* 4H-silicon carbide [P63mc, no. 186], S_C defect, 4H, hex. C lattice site, uncharged: r²SCAN displacement of S from the lattice site 0.08 Å
* zinc-blende aluminum arsenide, S_As defect, in the q = +1 charge state: r²SCAN displacement of S from the lattice site 0.00 Å